Calculated properties

crystal  case  functional  remark  result
diamond cubic silicon  N_{Si}-V_{Si} pair, charge-state-specific ground-state geometry  HSE06 hybrid DFT  the spin is unsure  change in defect formation energy at -1.5% volumetric strain under hydrostatic deformation, charge state -1, Fermi level at the VBM -396 meV; change in defect formation energy at +1.5% volumetric strain under hydrostatic deformation, charge state -1, Fermi level at the VBM 364 meV; change in defect formation energy at +2% biaxial strain in the (001) plane, most favorable orientation, charge state -1, Fermi level at the VBM 223 meV; E_form(ε = +1%) − E_form(ε = 0), uniaxial σ ∥ [110], q = -1, EF = EV, lowest-energy orientation -8 meV
gas-phase dissociative electron attachment e⁻ + W(tBu)F5 → W(tBu)F4⁻ + F  -  ωB97M-V//ωB97X-D3(BJ)  not checked against measurements  reaction threshold energy from thermochemistry at 0 K 2.16 eV
the reaction CH3C(CH3)O* → CH3CCH3* + O* on W(110)  -  harmonic transition-state theory on optB88-vdW//rev-vdW-DF2  the same calculation in rev-vdW-DF2 missed its lab check on barriers  log10 of the rate constant of the forward reaction in s⁻¹ at 200 °C 11.6; log10 of the rate constant of the forward reaction in s⁻¹ at 300 °C 11.9; log10 of the rate constant of the forward reaction in s⁻¹ at 400 °C 12.1; lg(k_rev/s⁻¹) at 300 °C, site-normalised, unit coverages 1.7; log10 of the reactive sticking coefficient at 300 °C 0.0
amorphous Si3N4 with 4.3 NH2 and 4.3 NH per nm²  F atom (bonded to Si of the surface) of reacted NF3 (split into N2 (with N from the slab, with no bond to the surface), 2 × F (on Si) and HF (with H from the slab, with no bond to the surface)), coverage 0.86 per nm²  HSE06 ΔSCF on r2SCAN+rVV10 geometries  not checked against measurements; one small patch, and a learned potential made the glass; the surface is metastable, as it has a lower form; other products may be lower  ΔBE(F 1s) vs. F bonded to N in NF3(g) -4.92 eV
substrate-free ZrO2 film with a thickness of 8 cation layers, cut parallel to the (101) plane of the polar Pca21 crystal  polar axis along c, each face with 3 extra O in peroxide form per 37 Å² surface cell  r2SCAN+rVV10  not checked against measurements  interlayer spacing between cation layers 7 and 8 (numbered from the positively polarized surface) 1.787 Å
C11b Zr2Cu  at the r2SCAN equilibrium geometry  HSE06 hybrid DFT  the lattice has imaginary phonons at 295 K in one or more functionals  mean Fermi velocity vF 5.35 ×10⁵ m/s
gaseous TaCl3  name: tantalum trichloride  ωB97M-V//ωB97X-D3(BJ)  a ground state's spin is unsure; spin-contaminated  Ta 5d contribution to the hole orbital after ionisation without geometry relaxation 71 %; Ta 6s contribution to the hole orbital after ionisation without geometry relaxation 24 %; rms radius of the hole orbital for vertical ionization 1.5 Å
Ru(0001) (clean) vs. a-TiO2 (4.1 OH nm⁻²)  initial uptake of tricarbonyl(trimethylenemethane)ruthenium after the inhibitor 3-hexyne (100 Pa; a full layer wherever it stays), at 10 Pa precursor  transition-state theory on r2SCAN+rVV10 (no better than guessing on published processes)  this method missed its lab check on sticking probabilities; first steps on ideal surfaces, not a film's selectivity; one patch of a glass that a learned potential made; this approach missed its lab check on selectivity; uptake on Ru(0001) is rough; uptake on TiO2 is rough  log10[uptake rate on Ru(0001) / uptake rate on TiO2] at 250 °C -10.3
corundum (alumina)  Ge_{Al} center, charge 0, spin 1/2, about C3 symmetry, nucleus: Ge with 6 O at 1.97 to 2.12 Å, part of the defect and with the most spin  PBEsol on HSE06 geometries  this charge is never the stable one; the isotropic part lacks core polarization  ⁷³Ge isotropic HF parameter a -1468 MHz; ⁷³Ge dipolar hyperfine constant T (A∥ = a_iso + 2T) -0.30 MHz
dissociation of adsorbed CH3NHCH2 into adsorbed CH3NHCH and an adsorbed H atom on Si-terminated MnP-type RhSi(011) (axes b < a < c)  -  optB88-vdW//rev-vdW-DF2  not checked against measurements  ΔE_rxn (species adsorbed separately) 0.29 eV
O-precovered Ru(0001) (0.25 ML, hcp sites, 2×2)  C atom (bonded to H, N and 2 C; one of 2 alike) of intact adsorbed SiH3(NiPr2), θ = 0.99 nm⁻²  r2SCAN on r2SCAN+rVV10 geometries  at best metastable, as a reacted form is lower  net Bader charge of the carbon atom in the ground state 0.39 e
a Ga dangling bond (backed by three N) near the interface of HfO2 on GaN(0001)  0.7 Å into the GaN from interface 1, the Ga face, (0001), of GaN against HfO2  TASK  one site in one model; the same calculation in HSE06 failed its lab check on Si and SiC  U_eff (q = 0) 0.67 eV
isolated neutral V–Ba diatomic system  b = 0 trajectory on the lowest electronic state found, as a function of relative translational energy  scalar-relativistic PBE0  not checked against measurements  r_min(E = 1 eV) 2.079 Å; r_min(E = 3 eV) 1.913 Å; r_min(E = 10 eV) 1.668 Å; r_min(E = 30 eV) 1.412 Å; r_min(E = 100 eV) 1.119 Å; r_min(E = 300 eV) 0.867 Å
gas-phase dissociative ionization e⁻ + GaMe(NHMe) → Ga(NHMe) + CH3⁺ + 2 e⁻  -  r2SCAN-D4//ωB97X-D3(BJ)  not checked against measurements  reaction threshold energy from thermochemistry at 0 K 11.29 eV
the aqueous cleavage of the Si-O bond of Si(OSiH3)2F-OSiH3 (a cluster model of SiO2) by HF with H3PO4  3 further explicit waters, etchant at 1 mol/L, its parts already together, associative path  LC-ωPBE-D3(BJ)/SMD//B3LYP-D4  this method missed its lab check; the change with temperature is unreliable  log₁₀(k_TST/s⁻¹) per bond (80 °C, [preassociated etchant] = 1 M) 1.8; log₁₀(k_TST/s⁻¹) per bond (160 °C, [preassociated etchant] = 1 M) 1.7
I_Pt in the outermost atomic layer of Pt(111)  structural relaxation displaces iodine from the site  rev-vdW-DF2  this method missed its lab check on pure metals  substitutional formation energy E_f (μ_I from gaseous HI minus 1/2 H2, μ_Pt from bulk solid Pt) -0.98 eV; E_seg (vs. equivalent site 4.6 Å deep, negative when this site is preferred) -2.93 eV
Si(111) with an overlayer of SiO2  mean line of the regular O atoms inside the amorphous SiO2 in a stack  HSE06 ΔSCF  one small model of the interface  O 1s binding energy relative to the Si valence band maximum, calibrated to one experimental peak 532.16 eV
amorphous InGaZnO4 (cooled at 3 K/ps)  O atom (bonded to 2 In and 2 Zn; 2.94 Å from the defect) at interstitial H (charge -1; as a hydroxyl; nearest metals Ga at 2.4 Å, Zn at 2.5 Å, Zn at 2.6 Å, In at 2.7 Å and In at 2.8 Å)  r2SCAN meta-GGA  not checked against measurements; a learned potential made the glass; metals trap two of the electrons, and in HSE06 such forms are almost never as stable as charge +1; includes a lasting rearrangement of the glass; without the cell's charged background, about 0.2 eV higher per unit of positive charge; with the core hole its sign may differ  O 1s BE shift (initial state only) vs. mean O BE of the defect-free film -0.19 eV; initial-state ΔBE(O 1s) vs. the same atom without the defect 0.01 eV
interstitial O at the metastable form of the coincidence interface of Si-terminated NiSi2(111) with O-terminated α-quartz SiO2(0001)  one solute atom per 0.88 nm², with SiO2 strained 2.4% and 2.4% to fit a 7:4 surface-cell match at 19.1° rotation  RPBE  the same calculation in r2SCAN missed its lab check; an idealized interface, with no sites tried inside the SiO2; the partner has distorted; the clean interface may be only metastable; the conductor would break within itself first; the fracture surfaces are metastable; the bare oxygen-rich face may have a lower form  Δ(2γ_int) per solute atom in the Rice-Wang model, solute on the NiSi2 fracture surface (negative = embrittling) 0.16 eV
wurtzite AlN with Mg on 25% of the cation sites and Mo on 8.33% of the cation sites  stress-free, one quasi-random Al32Mg12Mo4N48 cell, lowest unconstrained path found for polarization reversal in 48 formula units  r2SCAN+rVV10  -  cell volume per cation at the saddle point 22.78 Å³; transition-state c/a ratio 1.576; calculated energy gap (at the transition state) 0.3 eV
gaseous MoOCl(OtBu)  name: (tert-butoxo)chlorooxomolybdenum  ωB97M-V without VV10//ωB97X-D3(BJ)  -  total dipole moment 4.23 D
amorphous-phase W36Si14N50  spin-restricted  PBEsol on rescaled r2SCAN cells  not checked against measurements; a learned potential made the glass  density (ρ) 10.72 g/cm3
wurtzite GaN doped with 20.8% B on the cation sites  cell and ions relaxed to zero stress, one Ga38B10N48 SQS cell, single ferroelectric domain  HSE06 hybrid DFT  the same calculation in r2SCAN+rVV10 missed its lab check  d31 -1.0 pm/V; d15 -2.1 pm/V
gas-phase insertion Pt(MeCp)(CH3)3 + SiCl2 → Pt(SiCl2CH3)(MeCp)(CH3)2  -  transition-state theory with Eckart tunneling on ωB97M-V//ωB97X-D3(BJ)  this method missed its lab check on rates; may be far slower at low pressure  log10(k∞/cm³ molecule⁻¹ s⁻¹) at 100 °C -31.3; log10(k∞/cm³ molecule⁻¹ s⁻¹) at 200 °C -28.1; log10(k∞/cm³ molecule⁻¹ s⁻¹) at 300 °C -26.0; log10(k∞/cm³ molecule⁻¹ s⁻¹) at 400 °C -24.4